We ran r²SCAN on NaLaNiH6 [P3m1] and found that its electron DOS effective mass is 4.7 mₑ, its effective DOS Nc (T = 300 K) is 2.6e+20 per cm³, its energy separation to the next conduction band of the same spin is 0.14 eV, its hole effective mass is 2.1 mₑ, its valence-band density-of-states effective mass is 3.5 mₑ and its effective density of states for holes at T = 300 K is 1.6e+20 per cm³.
We ran r2SCAN+rVV10 on monoclinic C12H12O4 [P21] and found that its electron DOS effective mass is 6.6 mₑ, its effective DOS Nc (T = 300 K) is 4.3e+20 per cm³, its spacing of the two lowest CBs is 0.00 eV, its hole effective mass is 3.5 mₑ, its valence-band density-of-states effective mass is 4.2 mₑ and its effective density of states for holes at T = 300 K is 2.2e+20 per cm³.
When orthorhombic CuRb2Cl3F [Amm2] is calculated with r2SCAN+rVV10, the electron DOS effective mass is 13 mₑ, the effective DOS Nc (T = 300 K) is 1.2e+21 per cm³, the energy separation to the next conduction band of the same spin is 2.69 eV, the hole effective mass is 5.5 mₑ, the valence-band density-of-states effective mass is 10 mₑ and the effective density of states for holes at T = 300 K is 8e+20 per cm³.
We ran r2SCAN+rVV10 on orthorhombic C8H4BrNO3 [Pna21] and found that its electron DOS effective mass is 5.9 mₑ, its effective DOS Nc (T = 300 K) is 3.6e+20 per cm³, its spacing of the two lowest CBs is 0.00 eV, its hole effective mass is 10 mₑ, its valence-band density-of-states effective mass is 15 mₑ and its effective density of states for holes at T = 300 K is 1.4e+21 per cm³.
We ran r²SCAN on monoclinic Sc3LaSe6 [P21/m] and found that its electron DOS effective mass is 1.0 mₑ, its effective DOS Nc (T = 300 K) is 2.6e+19 per cm³, its spacing of the two lowest CBs is 0.41 eV, its hole effective mass is 0.49 mₑ, its valence-band density-of-states effective mass is 0.60 mₑ and its effective density of states for holes at T = 300 K is 1.2e+19 per cm³.
When orthorhombic Ag2SrGeS4 [Pmn21] is calculated with r2SCAN+rVV10, the electron DOS effective mass is 0.23 mₑ, the effective DOS Nc (T = 300 K) is 2.8e+18 per cm³, the spacing of the two lowest CBs is 0.82 eV, the hole effective mass is 0.92 mₑ, the valence-band density-of-states effective mass is 1.2 mₑ and the effective density of states for holes at T = 300 K is 3.1e+19 per cm³.
When K2AuCl4 [P4/mmm] is calculated with r2SCAN+rVV10, the electron DOS effective mass is 14 mₑ, the effective DOS Nc (T = 300 K) is 1.4e+21 per cm³, the energy separation to the next conduction band of the same spin is 1.78 eV, the hole effective mass is 4.6 mₑ, the valence-band density-of-states effective mass is 11 mₑ and the effective density of states for holes at T = 300 K is 9.1e+20 per cm³.
We ran r2SCAN+rVV10 on monoclinic USrK2Te4 [P2/m] and found that its electron DOS effective mass is 2.6 mₑ, its effective DOS Nc (T = 300 K) is 1e+20 per cm³, its energy separation to the next conduction band of the same spin is 0.28 eV, its energy separation to the opposite-spin conduction band minimum is 1.11 eV, its hole effective mass is 1.1 mₑ and its valence-band density-of-states effective mass is 1.2 mₑ.
When monoclinic Mo2CoCsO8 [C2/m] is calculated with r2SCAN+U, the electron DOS effective mass is 6.6 mₑ, the effective DOS Nc (T = 300 K) is 4.2e+20 per cm³, the spacing of the two lowest CBs is 0.31 eV, the hole effective mass is 4.3 mₑ, the valence-band density-of-states effective mass is 13 mₑ and the effective density of states for holes at T = 300 K is 1.2e+21 per cm³.
When cubic ScBiRa2O6 [Fm-3m] is calculated with r²SCAN, the electron DOS effective mass is 1.3 mₑ, the effective DOS Nc (T = 300 K) is 3.6e+19 per cm³, the spacing of the two lowest CBs is 3.07 eV, the hole effective mass is 2.2 mₑ, the valence-band density-of-states effective mass is 9.4 mₑ and the effective density of states for holes at T = 300 K is 7.2e+20 per cm³.
When monoclinic NaAs [P21/c] is calculated with r²SCAN, the electron DOS effective mass is 0.56 mₑ, the effective DOS Nc (T = 300 K) is 1.1e+19 per cm³, the spacing of the two lowest CBs is 0.58 eV, the hole effective mass is 1.6 mₑ, the valence-band density-of-states effective mass is 4.9 mₑ and the effective density of states for holes at T = 300 K is 2.7e+20 per cm³.
We ran r²SCAN on monoclinic GaBaF5 [C2/c] and found that its electron DOS effective mass is 0.57 mₑ, its effective DOS Nc (T = 300 K) is 1.1e+19 per cm³, its spacing of the two lowest CBs is 1.98 eV, its hole effective mass is 20 mₑ, its valence-band density-of-states effective mass is 26 mₑ and its effective density of states for holes at T = 300 K is 3.3e+21 per cm³.
We ran r2SCAN+rVV10 on orthorhombic LiNaGeSe3 [Cmcm] and found that its electron DOS effective mass is 0.28 mₑ, its effective DOS Nc (T = 300 K) is 3.8e+18 per cm³, its spacing of the two lowest CBs is 0.54 eV, its hole effective mass is 0.69 mₑ, its valence-band density-of-states effective mass is 1.1 mₑ and its effective density of states for holes at T = 300 K is 2.8e+19 per cm³.
When Li4BiMnO6 [C2] is calculated with r2SCAN+U, the electron DOS effective mass is 0.84 mₑ, the effective DOS Nc (T = 300 K) is 1.9e+19 per cm³, the energy separation to the next conduction band of the same spin is 0.31 eV, the hole effective mass is 6.3 mₑ, the valence-band density-of-states effective mass is 6.1 mₑ and the effective density of states for holes at T = 300 K is 3.8e+20 per cm³.
We ran r²SCAN on orthorhombic KVO9S2 [P212121] and found that its electron DOS effective mass is 11 mₑ, its effective DOS Nc (T = 300 K) is 9e+20 per cm³, its spacing of the two lowest CBs is 0.00 eV, its hole effective mass is 12 mₑ, its valence-band density-of-states effective mass is 7.8 mₑ and its effective density of states for holes at T = 300 K is 5.5e+20 per cm³.
We ran r2SCAN+rVV10 on orthorhombic SnHfS3 [Pnma] and found that its electron DOS effective mass is 2.0 mₑ, its effective DOS Nc (T = 300 K) is 7.2e+19 per cm³, its spacing of the two lowest CBs is 0.00 eV, its hole effective mass is 0.75 mₑ, its valence-band density-of-states effective mass is 1.1 mₑ and its effective density of states for holes at T = 300 K is 3.1e+19 per cm³.
We ran r2SCAN+rVV10 on tetragonal Fr5HF4 [I4/m] and found that its electron DOS effective mass is 0.63 mₑ, its effective DOS Nc (T = 300 K) is 1.2e+19 per cm³, its spacing of the two lowest CBs is 0.93 eV, its hole effective mass is 1.5 mₑ, its valence-band density-of-states effective mass is 6.4 mₑ and its effective density of states for holes at T = 300 K is 4e+20 per cm³.
We ran r2SCAN+U on triclinic MoFeMn2O6 [P1] and found that its electron DOS effective mass is 2.9 mₑ, its effective DOS Nc (T = 300 K) is 1.2e+20 per cm³, its energy separation to the next conduction band of the same spin is 0.11 eV, its energy separation to the opposite-spin conduction band minimum is 0.87 eV, its hole effective mass is 3.7 mₑ and its valence-band density-of-states effective mass is 3.4 mₑ.
We ran r²SCAN on cubic BaFr6F8 [Fm-3m] and found that its electron DOS effective mass is 0.45 mₑ, its effective DOS Nc (T = 300 K) is 7.6e+18 per cm³, its spacing of the two lowest CBs is 1.42 eV, its hole effective mass is 2.2 mₑ, its valence-band density-of-states effective mass is 9.6 mₑ and its effective density of states for holes at T = 300 K is 7.4e+20 per cm³.
We ran r2SCAN+rVV10 on rhombohedral LaNa2CsCl6 [R3] and found that its electron DOS effective mass is 47 mₑ, its effective DOS Nc (T = 300 K) is 8.1e+21 per cm³, its spacing of the two lowest CBs is 0.03 eV, its hole effective mass is 6.1 mₑ, its valence-band density-of-states effective mass is 18 mₑ and its effective density of states for holes at T = 300 K is 1.9e+21 per cm³.
When monoclinic TaF5 [Cc] is calculated with r2SCAN+rVV10, the electron DOS effective mass is 19 mₑ, the effective DOS Nc (T = 300 K) is 2.1e+21 per cm³, the spacing of the two lowest CBs is 0.05 eV, the hole effective mass is 21 mₑ, the valence-band density-of-states effective mass is 27 mₑ and the effective density of states for holes at T = 300 K is 3.4e+21 per cm³.
We ran r²SCAN on CsRuTeO6 [Imma] and found that its electron DOS effective mass is 2.7 mₑ, its effective DOS Nc (T = 300 K) is 1.1e+20 per cm³, its energy separation to the next conduction band of the same spin is 0.00 eV, its hole effective mass is 4.2 mₑ, its valence-band density-of-states effective mass is 4.8 mₑ and its effective density of states for holes at T = 300 K is 2.6e+20 per cm³.
We ran r²SCAN on Sr2BiInO6 [Pn-3] and found that its electron DOS effective mass is 0.37 mₑ, its effective DOS Nc (T = 300 K) is 5.5e+18 per cm³, its spacing of the two lowest CBs is 2.28 eV, its hole effective mass is 1.8 mₑ, its valence-band density-of-states effective mass is 3.3 mₑ and its effective density of states for holes at T = 300 K is 1.5e+20 per cm³.
We ran r2SCAN+rVV10 on monoclinic TiAg2Te3 [C2/m] and found that its electron DOS effective mass is 3.1 mₑ, its effective DOS Nc (T = 300 K) is 1.4e+20 per cm³, its spacing of the two lowest CBs is 0.17 eV, its hole effective mass is 0.25 mₑ, its valence-band density-of-states effective mass is 0.44 mₑ and its effective density of states for holes at T = 300 K is 7.2e+18 per cm³.
We ran r2SCAN+rVV10 on Li(NH3)2Br [C2/c] and found that its electron DOS effective mass is 0.47 mₑ, its effective DOS Nc (T = 300 K) is 8e+18 per cm³, its spacing of the two lowest CBs is 2.54 eV, its hole effective mass is 8.3 mₑ, its valence-band density-of-states effective mass is 10 mₑ and its effective density of states for holes at T = 300 K is 7.9e+20 per cm³.
When tetragonal MoNpScO6 [P42nm] is calculated with r²SCAN, the electron DOS effective mass is 5.9 mₑ, the effective DOS Nc (T = 300 K) is 3.6e+20 per cm³, the energy separation to the next conduction band of the same spin is 0.00 eV, the energy separation to the opposite-spin conduction band minimum is 0.59 eV, the hole effective mass is 22 mₑ and the valence-band density-of-states effective mass is 14 mₑ.
When orthorhombic MgCa2AsP [Cmc21] is calculated with r²SCAN, the electron DOS effective mass is 0.54 mₑ, the effective DOS Nc (T = 300 K) is 1e+19 per cm³, the spacing of the two lowest CBs is 1.01 eV, the hole effective mass is 0.81 mₑ, the valence-band density-of-states effective mass is 1.2 mₑ and the effective density of states for holes at T = 300 K is 3.1e+19 per cm³.
When orthorhombic MgCu2F6 [Pnnm] is calculated with r²SCAN, the electron DOS effective mass is 41 mₑ, the effective DOS Nc (T = 300 K) is 6.5e+21 per cm³, the energy separation to the next conduction band of the same spin is 0.00 eV, the hole effective mass is 12 mₑ, the valence-band density-of-states effective mass is 12 mₑ and the effective density of states for holes at T = 300 K is 1e+21 per cm³.
When tetragonal Tl2LiNaCl8 [I-4] is calculated with r2SCAN+rVV10, the electron DOS effective mass is 0.52 mₑ, the effective DOS Nc (T = 300 K) is 9.5e+18 per cm³, the spacing of the two lowest CBs is 0.98 eV, the hole effective mass is 4.7 mₑ, the valence-band density-of-states effective mass is 11 mₑ and the effective density of states for holes at T = 300 K is 9.4e+20 per cm³.
We ran r2SCAN+U on AgV(SO4)2 [C2/m] and found that its electron DOS effective mass is 3.3 mₑ, its effective DOS Nc (T = 300 K) is 1.5e+20 per cm³, its energy separation to the next conduction band of the same spin is 2.06 eV, its energy separation to the opposite-spin conduction band minimum is 1.30 eV, its hole effective mass is 3.2 mₑ and its valence-band density-of-states effective mass is 2.1 mₑ.
When orthorhombic CuKSe [Cmcm] is calculated with r2SCAN+rVV10, the electron DOS effective mass is 0.69 mₑ, the effective DOS Nc (T = 300 K) is 1.4e+19 per cm³, the spacing of the two lowest CBs is 0.15 eV, the hole effective mass is 0.61 mₑ, the valence-band density-of-states effective mass is 2.0 mₑ and the effective density of states for holes at T = 300 K is 7.3e+19 per cm³.
We ran r2SCAN+U on orthorhombic Co4SrBa3O12 [Pmm2] and found that its electron DOS effective mass is 19 mₑ, its effective DOS Nc (T = 300 K) is 2.1e+21 per cm³, its energy separation to the next conduction band of the same spin is 0.00 eV, its hole effective mass is 3.4 mₑ, its valence-band density-of-states effective mass is 4.8 mₑ and its effective density of states for holes at T = 300 K is 2.7e+20 per cm³.